Simulation summary

We ran optB88-vdW//rev-vdW-DF2 on the reaction IrCp(CO)2* → IrCp(CO)* + CO* on Ir(111) precovered with 1.2 (Cp) per nm² (1.61 nm² surface supercell) (remark: the same calculation in rev-vdW-DF2 missed its lab check on clean surfaces' barriers; it binds differently on the clean surface) and found that its energy of the transition state less that on the clean surface, both relative to the gas is 0.29 eV.
We ran RPBE//rev-vdW-DF2 on the reaction AlH3(N(CH3)3)* → AlH3* + N(CH3)3* on Mo(110) precovered with 2.3 acac per nm² (1.75 nm² cell, acac: acetylacetonate) (remark: the layer has a lower arrangement that the search missed; the clean surface was searched harder than the layer; only an estimate, as no saddle converged; the clean surface's cell may differ in width) and found that its energy of the transition state less that on the clean surface, both relative to the gas is 0.54 eV.